DFT results

- rhombohedral BaTiO3 (R3m, rhombohedral), sodium-on-barium substitution: HSE06 hybrid DFT shortest Na–O bond length, q = -1 2.56 Å, Na off-site displacement, q = -1 0.25 Å